Calculated properties

[PBEsol] Ru4GeSi3 (R3): calculated gap between filled and empty levels = 0.177 eV
[PBE] alpha-cristobalite SiO2 (P41212, no. 92), (001) surface, thickness t = 8.9 Å: ionization energy = 8.15 eV; vs observed: SiO2 (amorphous): ionisation energy 9.4 eV
[revPBE+D3(BJ)] ordered MgS0.5Se0.5 (Cm, no. 8), neutral vacancy on the selenium sublattice (V_Se) (site 2 of 3), vs. pure elements, 36 atoms/cell (remark: doubtful: it includes the strain energy of another functional's geometry): defect formation energy = 4.04 eV
[LDA+U] titanium chromium iodide (TiCrI6) (R3, no. 146): net moment = 0.50 μB/atom
[LDA] Al2CO (Ima2, no. 46), (010) surface, thickness t = 7.8 Å: electron affinity = 3.94 eV
[r2SCAN] MgSiN2 (R-3m, no. 166), gold-on-magnesium substitution (Au_Mg), site fraction 1/7: substitution energy = 7.51 eV
[HSE06@PBE] gallium chloride (GaCl2) (Pnna, no. 52), (001) surface, thickness t = 4.7 Å: electron affinity = 2.38 eV
[MS2] Ba2Li2CS (P-6m2, no. 187): calculated widest gap near the Fermi level = 0.527 eV, calculated gap between filled and empty levels = 0.527 eV